DFT results

Task: estimate the LAK on r2SCAN geometries result for an In atom (bonded to 6 O; to 5 O without the defect; 3.84 Å from the defect) at an O vacancy holding one H (charge +1; as H on metal; the missing O was bonded to 2 In and 1 Ga; nearest metals Ga at 2.0 Å, In at 2.3 Å, In at 2.7 Å, Zn at 3.7 Å and Ga at 3.8 Å) in amorphous phase of In-Ga-Zn-O with 10:1:1 cation stoichiometry (remark: such values missed their lab check, which had only other elements; a learned potential made the glass).
Answer: QCC C_Q for In-115 255 MHz

Q: What does HSE06 ΔSCF on r2SCAN+rVV10 geometries give for a C atom (bonded to 2 C and 2 Co) of intact adsorbed dicobalt hexacarbonyl tert-butylacetylene on clean (1̄11)-oriented monoclinic HfO₂ surface (coverage 0.76 per nm²) (remark: its lab check passed, but had no case like this; at best metastable, as a reacted form is lower; less sure, as electrons probably drifted into a level that the hole pulls down)?
A: The EB(C 1s) (adsorbate-free surface E_vac = 0, calibrated to one experimental line) is 289.16 eV.